Computed values

| crystal | symmetry | case | functional | remark | result | measured |
|---|---|---|---|---|---|---|
| Ta<sub>2</sub>Li | P2<sub>1</sub>/m | pressurized to 20 GPa | r2SCAN | - | min. optical phonon freq. at Γ (imag. as negative) 66.83 cm-1 | - |
| InGaScAsS3 | Cm | - | PET-MAD-S 1.6 (machine-learned potential) | - | polycrystalline shear modulus in the Voigt-Reuss-Hill approximation 13.04 GPa; Young's modulus E in the Hill approximation 34.11 GPa; max. Γ phonon freq. (computed cell) 406.2 cm-1; isotropic Poisson ratio (VRH) 0.308; v<sub>L</sub> (polycrystal) 3.603 km/s; v<sub>t</sub> (polycrystal) 1.898 km/s | - |
| Sr2SnO4 | Cmce | - | HSE06 | - | atomic volume 15 Å³ per atom | - |
| antiperovskite Sr<sub>3</sub>PbO | - | - | AM05 | - | calculated energy band gap 0.0 eV | - |
| TiRu<sub>3</sub> | P6<sub>3</sub>/mmc | same cell size and shape as MoRu<sub>3</sub> | HISS | - | calculated energy band gap 0.0 eV | - |
| Sr<sub>2</sub>Au<sub>2</sub>ZnSi<sub>5</sub> | Amm2 | - | LDA | - | DOS near E<sub>F</sub> (about ±0.2 eV) 0.357 states/eV per atom | - |
| zinc-blende CdSe | F-43m | - | r2SCAN | - | mean phonon thermal conductivity κ<sub>ph</sub> at a temperature of 300 K 8.814 W/mK; average lattice thermal conductivity of the isotopically pure crystal at 300 K 9.134 W/mK | CdSe (wurtzite, P63mc): thermal conductivity = 0.09 W/(cm K), or 9 W/(m K) (300 K) |
| Cd<sub>2</sub>Mg<sub>2</sub>S<sub>3</sub>Se | Pmm2 | pressurized to 2 GPa | r2SCAN | without LO-TO splitting | top zone-centre optical mode 384 cm-1 | - |
| GaSc<sub>2</sub>In<sub>3</sub>N<sub>6</sub> | P3m1 | - | HSE06 | - | calculated energy band gap 2.6 eV | - |
| Ta<sub>6</sub>NiPt<sub>3</sub> | Amm2 | -1.5% biaxial strain parallel to (100) | HSE12s | - | DOS near E<sub>F</sub> (about ±0.2 eV) 0.607 states/eV per atom; strain-induced change in total energy 10.37 meV per atom; avg. in-plane stress (+ = tension) -6.537 GPa | - |
| TiZrSnC | P6<sub>3</sub>mc | same cell size and shape as ScZrSnC | TPSS | - | DOS near E<sub>F</sub> (about ±0.2 eV) 0.501 states/eV per atom | - |
| NbInSn | Cmcm | - | r2SCAN | - | DOS near E<sub>F</sub> (about ±0.2 eV) 0.335 states/eV per atom | - |